Calculated properties

Compound  Symmetry  Method  Energy difference ΔE with respect to the Aem2 phase [meV atom⁻¹]
ordered Ga0.5Al0.5  Pm-3m, No. 221  MACE-MPA-0 (machine-learned potential)  -6.730